At the BEEF-vdW on rev-vdW-DF2 geometries level, an ordered monolayer of the thiol C18H38S (R-SH → RS* + ½ H2, R = octadecyl) on unmodified RuAl (110) surface (surface density 3.99 molecules per nm², 1 in each cell) (remark: this kind of calculation missed its lab check; r2SCAN+rVV10's magnetism here may be an artefact; such changes were mostly too negative) shows a change in work function on coating of -1.12 eV. According to rev-vdW-DF2, an ordered monolayer of the phosphonic acid C11H25O3P (R-PO(OH)2 → RPO3H* + ½ H2, R = undecyl) on pristine Pt(111) (surface density 5 molecules per nm², 1 in each cell) (remark: this kind of calculation missed its lab check; such changes were mostly too negative; includes a rearrangement of the surface) has a change in work function on coating of -2.28 eV. According to rev-vdW-DF2, an ordered monolayer of the amine C18H39N (R-NH2 → RNH2*, R = octadecyl) on unmodified AlN (10-10) surface (surface density 3.24 molecules per nm², 1 in each cell) (remark: this kind of calculation missed its lab check; such changes were mostly too negative; protons moved, so the layer isn't quite the equation's product) has a change in work function on coating (the step in the vacuum level, with no band bending) of -0.41 eV. At the BEEF-vdW on rev-vdW-DF2 geometries level, an ordered monolayer of the amine C18H39N (R-NH2 → RNH2*, R = octadecyl) on pristine Ir(111) (surface density 3.93 molecules per nm², 1 in each cell) (remark: this kind of calculation missed its lab check; such changes were mostly too negative) shows a change in work function on coating of -3.05 eV.